First-principles data

a mean-field microkinetic model on rev-vdW-DF2 (worse than guessing on published processes) run on thermal ALD of TaN on N-terminated ε-TaN(10-11) from TaCl5, then (CH3)3CNH2, doses: 10 Pa for 2 s then 100 Pa for 10 s, with 5 s purges (remark: this model missed its lab check; the model lacks some of a nitride's states, so a lack of growth may be false; no growth of TaN, with solid C favoured; that may be false, as this functional puts deposition too far uphill) finished: net growth per cycle (GPC) of N at 300 °C = 0.00 atoms/nm², net growth per cycle (GPC) of Ta at 300 °C = 0.00 atoms/nm², net growth per cycle (GPC) of N at 400 °C = 0.00 atoms/nm², net growth per cycle (GPC) of Ta at 400 °C = 0.00 atoms/nm²
a mean-field microkinetic model on RPBE//rev-vdW-DF2 (worse than guessing on published processes) run on TiN-on-TiN(100) thermal ALD (N/Ti-terminated starting surface, TiBr₄ pulse then NH₃ pulse), doses: 10 Pa for 2 s then 100 Pa for 10 s, with 5 s purges (remark: this model missed its lab check; the model lacks some of a nitride's states, so a lack of growth may be false; no growth of TiN; that may be false, as this functional puts deposition too far uphill) finished: net growth per cycle (GPC) of N at 400 °C = 0.00 atoms/nm², net growth per cycle (GPC) of Ti at 400 °C = 0.00 atoms/nm²